{"compound": "ordered In0.5Al0.5O", "space_group": "R-3m, #166", "system": "interstitial vanadium atom", "method": "r2SCAN meta-GGA", "remark": "may include the filling of a band, with the framework broken", "binding energy (BE) of one additional V atom [eV]": -2.08}